DFT results

LDA run on VCr2 (Cmcm), (010)-oriented surface, 6.1-Å-thick slab finished: work function = 4.76 eV
PBEsol run on BaLa3 (R-3m), (10-10) surface, 10.8 Å film finished: work function = 2.74 eV
HSE12s+SOC run on Y4C2Te, (11-20) film, about 7 Å thick (on the ordered crystal's own axes), with Se for the outermost Te (remark: doubtful) finished: work function = 2.70 eV
MS-B86bl run on Au2Cu8Ge (C2/m), (110)-oriented surface, 9.6-Å-thick slab finished: work function = 4.46 eV
LDA run on Zr3Ni2Si4 (C2/m), (010) surface, 7.8 Å film finished: work function = 4.28 eV
r²SCAN run on ZnSn2Bi (R3m), (11-20) surface, 4.4 Å film (remark: doubtful) finished: work function = 4.27 eV
rev-vdW-DF2 run on Pt3Ga (I4/mcm), (101)-oriented surface, 6.7-Å-thick slab (remark: doubtful: the cells may differ in a second way, such as a distortion that only some of them made, so their differences needn't come from the stated change) finished: work function = 5.45 eV
SOGGA run on SrSn2Ge2, (11-20) thin film, slab thickness of about 10 Å, indexed in the ordered cell, Sn atoms nearest the surface replaced with In finished: work function = 3.57 eV